{"compound": "Te2SeO9", "space_group": "P-3m1", "method": "DFT-PBE", "remark": "doubtful", "density of states N(E) averaged over approximately E_F ± 0.4 eV [states/eV per atom]": 0.371}
{"compound": "lithium metathioborate (LiBS₂)", "space_group": "P3m1, No. 156", "system": "uniaxial [0001] strain of +2%, laterally clamped", "method": "GW (G0W0 from PBE)", "theoretical direct band gap [eV]": 2.507}
{"compound": "Hf₃Fe₂Ge₃", "space_group": "Cmcm, No. 63", "method": "DFT-PBE", "maximum atom-resolved spin moment [Bohr magnetons]": 0.000}
{"compound": "L10 NiPd", "system": "P4/mmm configuration, 67% heteroatomic pairs", "method": "DFT (LDA)", "theoretical band-gap energy [eV]": 0.0}